Simulation summary

Formula  Space group  Case  Functional  Remark  Isotropic hyperfine coupling constant of ¹⁷⁷Hf [MHz]  ¹⁷⁷Hf anisotropic hyperfine parameter b (A∥ = a + 2b) [MHz]
monoclinic HfO2  P21/c  vacancy of O, charge +1, spin 1/2, on the O site with 3 Hf at a mean 2.08 Å, about C1 symmetry, nucleus: Hf with 7 O at 2.04 to 2.24 Å, 6.25 Å from the atom with the most spin  r2SCAN on HSE06 geometries  hardly checked against measurements for such a metal; the orbital term is left out, and may be large; the isotropic part lacks core polarization  11.1  0.49